[RPBE on rescaled r²SCAN geometries] tetragonal Al3Hf [I4/mmm], free-standing 0.66 nm thick (001) film, D0₂₂ phase, N = 3 layers, double-sided Al termination (remark: not checked against measurements): excess energy with respect to bulk at 0 K with metallic aluminum as the reference for surplus atoms = 0.364 eV per atom, nominal-area surface energy γ (0 K, excess atoms at the chemical potential of bulk Al metal) = 1.11 J/m^2